First-principles data

| formula | symmetry | theory | remark | result |
|---|---|---|---|---|
| cadmium mercury telluride (CdHg$_{6}$Te$_{7}$) | R3m, rhombohedral | PET-MAD-S 1.6 (machine-learned potential) | - | volume 35.5 Å³/atom |
| Ge$_{7}$Sn$_{3}$ | Imm2, orthorhombic | vdW-DF3-opt2 | doubtful: it includes the strain energy of another functional's geometry | energy of formation 0.04 eV/atom |
| intermetallic Zr$_{2}$PdBi$_{3}$ | P$\bar{4}$m2, tetragonal | PET-MAD-S 1.6 (machine-learned potential) | - | energy of formation -0.40 eV/atom |
| NbP4Ta2W | #187 | vdW-DF2 | - | density of states within about 0.2 eV of the Fermi level 0.349 states/eV per atom |